Simulation summary

Within HSE06 hybrid DFT, the (010) surface of Sc2InAl2N5 (Imm2) (6.6 Å film) is found to have an E_vac − E_CBM of 1.94 eV.
Within HSE06 hybrid DFT, phosphorus substituting for selenium in a sheet of titanium(IV) selenide (TiSe2) (1 out of 24) (remark: doubtful: it includes the strain energy of another functional's geometry) is found to have a substitution energy E_sub of 1.72 eV.